Calculated properties

Task: estimate the r2SCAN meta-GGA result for AlB2-type CaGa2 (#191).
Answer: net spin moment 0.00 μB/atom

Q: What does r2SCAN meta-GGA give for LiRhAl2 (Fm-3m)?
A: The net spin moment is 0.00 μB/atom.

Q: What does r2SCAN+rVV10 give for tetragonal Cl6 Ni1 Rb2 (#139)?
A: The net spin moment is 0.00 μB/atom.

Task: estimate the r2SCAN+rVV10 result for trigonal C1 F1 O1 Ti2 (#156).
Answer: net spin moment 0.00 μB/atom

Task: estimate the r2SCAN+rVV10 result for tetragonal Ba1 Li2 S2 (#139).
Answer: net spin moment 0.00 μB/atom

Task: estimate the r2SCAN meta-GGA result for tetragonal Ir2 Mg1 Zr1 (#123).
Answer: net spin moment 0.00 μB/atom

Task: estimate the HSE06+D3 result for rhombohedral stannic selenide (#166).
Answer: net spin moment 0.00 μB/atom

Task: estimate the r2SCAN meta-GGA result for monoclinic Cs2 F1 H2 N1 (#8).
Answer: net spin moment 0.00 μB/atom

Task: estimate the optB86b-vdW result for trigonal I2 Lu2 Sn1 (#164).
Answer: net spin moment 0.00 μB/atom

Task: estimate the r2SCAN meta-GGA result for rock-salt magnesium selenide.
Answer: net spin moment 0.00 μB/atom

Q: What does GGA-PBEsol give for trigonal Cl2 Hf2 N1 (#164)?
A: The net spin moment is 0.00 μB/atom.

Task: estimate the r2SCAN+rVV10 result for monoclinic K2 Si1 Te3 (#12).
Answer: net spin moment 0.00 μB/atom

Task: estimate the r2SCAN meta-GGA result for Sc6IrAlSn (P-6).
Answer: net spin moment 0.26 μB/atom

Task: estimate the r2SCAN meta-GGA result for RbBaIrH6 (R-3m).
Answer: net spin moment 0.00 μB/atom

Task: estimate the r2SCAN meta-GGA result for beta-Ge3N4 (P63/m).
Answer: net spin moment 0.00 μB/atom

Q: What does rev-vdW-DF2 give for triclinic Cl6 Hf1 Hg2 (#2)?
A: The net spin moment is 0.00 μB/atom.

Task: estimate the GGA-PBEsol result for tetragonal sodium tetrathioarsenate (#114).
Answer: net spin moment 0.00 μB/atom

Task: estimate the r2SCAN meta-GGA result for orthorhombic Ba1 Ge1 Hf2 S6 (#26).
Answer: net spin moment 0.00 μB/atom

Q: What does r2SCAN+rVV10 give for orthorhombic F7 K2 V1 (#67)?
A: The net spin moment is 0.00 μB/atom.

Task: estimate the r2SCAN meta-GGA result for NaSrBN2 (Aem2).
Answer: net spin moment 0.00 μB/atom

Task: estimate the r2SCAN+rVV10 result for BaSrPt2P2 (P-3m1).
Answer: net spin moment 0.00 μB/atom

Q: What does r2SCAN+U give for hexagonal Co1 K1 O2 (#194)?
A: The net spin moment is 0.00 μB/atom.

Q: What does GGA-PBEsol give for cubic Ca1 H6 Rh1 Yb1 (#216)?
A: The net spin moment is 0.00 μB/atom.

Task: estimate the r2SCAN meta-GGA result for cubic H4 Ni3 (#221).
Answer: net spin moment 0.00 μB/atom

Q: What does r2SCAN+rVV10 give for orthorhombic Be4 I5 Sb1 (#25)?
A: The net spin moment is 0.00 μB/atom.

Task: estimate the r2SCAN meta-GGA result for rhombohedral Mg2 Mo5 N9 Zn2 (#160).
Answer: net spin moment 0.00 μB/atom

Task: estimate the r2SCAN+rVV10 result for trigonal zinc(II) chloride (#152).
Answer: net spin moment 0.00 μB/atom

Task: estimate the r2SCAN meta-GGA result for ThOBr2 (P63/mmc).
Answer: net spin moment 0.00 μB/atom

Task: estimate the r2SCAN meta-GGA result for orthorhombic Pt1 W1 (#51).
Answer: net spin moment 0.00 μB/atom

Task: estimate the B3LYP result for anti-ReO3-type trisodium nitride.
Answer: net spin moment 0.00 μB/atom

Task: estimate the GGA-PBEsol result for GeP (Fm-3m).
Answer: net spin moment 0.00 μB/atom

Q: What does r2SCAN meta-GGA give for RaUV2N6 (P4/mmm)?
A: The net spin moment is 0.00 μB/atom.